First-principles data

Task: estimate the DD-r2SCAN result for a P dopant on an O site in quartz (silicon dioxide) (P3<sub>2</sub>21) (most stable configuration of each charge state) (remark: the spin is unsure; the supercell may bias an open shell's anisotropy; not checked against measurements).
Answer: slope of the formation energy with tensile biaxial strain in the (001) plane (charge +1, Fermi level at the valence band top) -83 meV/%, slope of the formation energy with tensile strain under uniaxial stress along [100] (charge +1, Fermi level at the valence band top, minimum over orientations) -86 meV/% and slope of the formation energy with tensile strain under uniaxial stress along [100] (charge +1, Fermi level at the valence band top, maximum over orientations) -5 meV/%

Q: What does HSE06 give for Hg3Tl (Pm-3m) (r2SCAN structure)?
A: The mean Fermi velocity is 14.5 ×10⁵ m/s.

Task: estimate the LAK on r2SCAN geometries result for an H atom (neighbours Ga at 1.55 Å (which has 3 O); nearest O at 2.51 and 2.59 Å) at an O vacancy holding one H (charge -1; as H on metal; the missing O was bonded to 3 Ga; nearest metals In at 1.6 Å, Zn at 1.7 Å, In at 2.6 Å, Ga at 2.7 Å and Zn at 3.9 Å) in amorphous InGaZnO_x (In/Ga/Zn molar ratio 1/2/1) (remark: such values missed their lab check, which had only other elements; a learned potential made the glass; metals trap two of the electrons, and in HSE06 such forms are almost never as stable as charge +1).
Answer: quadrupole coupling C_Q of ²H 0.083 MHz and field-gradient asymmetry η 0.02

Q: What does HSE06//r2SCAN+rVV10 give for amine-functionalized monoclinic HfO<sub>2</sub>(001) with 3.8 NH<sub>2</sub>/nm² and 3.8 OH/nm², both in bridging sites, after HCl adsorption at 1.9 molecules/nm² (1.05 nm² surface cell) (remark: a rebuilt layer, which a real surface needn't reach; the starting surface has a lower form)?
A: The highest occupied level of the slab (relative to vacuum) is -5.95 eV and the lowest unoccupied level of the slab (relative to vacuum) is -0.75 eV.

Q: What does PBE0-D3(BJ) give for gaseous ZnMe2(PH3)?
A: The Zn-C distance (centre to ligand) is 1.938 Å, the Zn-P distance (centre to ligand) is 3.104 Å, the intrinsic atomic orbital charge on the central Zn is 1.19 e and the Bader charge on the central Zn is 0.82 e.

Task: estimate the B3LYP-D4/C-PCM with 12 explicit outer waters result for aqueous [YF4(H2O)3]⁻ (capped trigonal prismatic, singlet).
Answer: mean bond length from Y to F 2.216 Å, mean bond length from Y to water 2.448 Å, number of hydrogen bonds donated to the outer waters 6 and number of hydrogen bonds accepted from the outer waters 10

Task: estimate the HSE06 on r2SCAN+rVV10 geometries result for Ce-doped antipolar orthorhombic Pbca ZrO<sub>2</sub> with 6.25% of the cation sites occupied by Ce (epitaxial constraint: polar phase (001), biaxial strain -3%, orientation of lowest energy for this phase, 1 SQS, Zr<sub>30</sub>Ce<sub>2</sub>O<sub>64</sub>) (remark: not checked against measurements).
Answer: computed band gap (counting any defect levels) 4.22 eV

Q: What does binary-encounter-Bethe (BEB) theory on Hartree-Fock orbitals with an ωB97M-V threshold give for gaseous Co(O)H2 (name: dihydridooxocobalt) (remark: not checked against measurements; Hartree-Fock's electronic state may differ from DFT's; a species has a lower, rearranged form)?
A: The electron-impact ionization rate coefficient (Maxwellian electrons, kT = 2 eV) is 9.2e-17 m³/s, the electron-impact ionization rate coefficient (Maxwellian electrons, kT = 3 eV) is 7.8e-16 m³/s, the electron-impact ionization rate coefficient (Maxwellian electrons, kT = 5 eV) is 5.3e-15 m³/s and the electron-impact ionization rate coefficient (Maxwellian electrons, kT = 10 eV) is 3e-14 m³/s.

Task: estimate the HSE06 on r2SCAN geometries result for a Zn atom (bonded to 4 O; 3.75 Å from the defect) at an O vacancy holding one H (charge +1; as H on metal; the missing O was bonded to 1 In, 1 Ga and 2 Zn; nearest metals Zn at 1.9 Å, In at 2.0 Å, Ga at 2.9 Å, Zn at 3.5 Å and Zn at 3.6 Å) in amorphous InGaZnO_x (In/Ga/Zn molar ratio 5/1/6) (remark: such values missed their lab check; a learned potential made the glass; includes a lasting rearrangement of the glass).
Answer: quadrupole coupling C_Q of ⁶⁷Zn 18.8 MHz

Task: estimate the r2SCAN+rVV10 on rescaled r2SCAN geometries result for tetragonal NbAl<sub>3</sub> (niobium trialuminide) (I4/mmm).
Answer: formation energy -0.48 eV per atom

Q: What does harmonic transition-state theory on rev-vdW-DF2 give for the reaction CH2C* → CHC* + H* on Al/Ir-terminated IrAl(110) (remark: this method missed its lab check on barriers)?
A: The log10 of the forward rate constant in s⁻¹ (200 °C) is 3.4, the log10 of the forward rate constant in s⁻¹ (300 °C) is 5.1, the log10 of the forward rate constant in s⁻¹ (400 °C) is 6.4 and the log10 of the backward rate constant in s⁻¹ (300 °C, per site at unit coverages) is 3.3.

Q: What does HSE06 on r2SCAN geometries give for an O atom (bonded to 2 Ga and 2 Zn; 3.66 Å from the defect) at an O vacancy holding two H (charge +2; as one H on metal and a hydroxyl; the missing O was bonded to 2 In and 2 Zn; nearest metals In at 2.0 Å, In at 2.2 Å, Zn at 2.2 Å, Zn at 2.3 Å and Ga at 3.4 Å) in a-InGaZnO<sub>4</sub> (low density, 5.24 g/cc) (remark: such values missed their lab check; a learned potential made the glass)?
A: The quadrupole coupling C_Q of ¹⁷O is -3.33 MHz.

Q: What does HSE06 (partly with r2SCAN force constants) + T-matrix and Boltzmann transport give for C on B's site in cubic BAs (F-43m) (charge +1, no free-carrier scattering, 1e20 defects/cm³) (remark: the same calculation in r2SCAN missed its lab check on dopants that give free carriers)?
A: The lattice thermal conductivity at 200 K is 984 W/(m K), the lattice thermal conductivity at 400 K is 595 W/(m K) and the lattice thermal conductivity at 600 K is 380 W/(m K).

Q: What does HSE06 ΔSCF on r2SCAN+rVV10 geometries give for a surface Si atom (bonded to F and 2 Si, and to C of the adsorbate; 1.4 Å below the adsorbate-free surface's top heavy atom) beside reacted CoCp(CO)2 (inserted into a surface Si-Si bond) on F-terminated Si(100)-(2×1) (one F per dimer atom) (θ = 0.85 nm⁻²) (remark: its lab check passed, but had no case like this; other products may be lower)?
A: The core-level Si 2p3/2 binding energy (from the vacuum level of the adsorbate-free surface, calibrated to one measured line) is 106.76 eV and the core-level Si 2p3/2 binding-energy shift (relative to the substrate's own line) is 1.04 eV.

Q: What does optB88-vdW//rev-vdW-DF2 give for the elementary step CH<sub>2</sub>C(C)O* + * → CH<sub>2</sub>CO* + C* on Ru(10-15) (remark: not checked against measurements)?
A: The reaction energy (each species adsorbed separately) is 0.64 eV.

Q: What does transition-state theory with Eckart tunneling on PBE0-D3(BJ)//ωB97X-D3(BJ) give for the gas-phase ligand exchange WOCl4 + Al(N(CH3)2)3 → WO(N(CH3)2)Cl3 + Al(N(CH3)2)2Cl (remark: not checked against measurements; in ωB97M-V at 300 °C it's limited by collisions, so only an upper bound; overstated, as the saddle lies below the reactants)?
A: The log10 of the rate constant in cm³ molecule⁻¹ s⁻¹ (100 °C, high-pressure limit) is -9.7, the log10 of the rate constant in cm³ molecule⁻¹ s⁻¹ (200 °C, high-pressure limit) is -9.6, the log10 of the rate constant in cm³ molecule⁻¹ s⁻¹ (300 °C, high-pressure limit) is -9.6 and the log10 of the rate constant in cm³ molecule⁻¹ s⁻¹ (400 °C, high-pressure limit) is -9.6.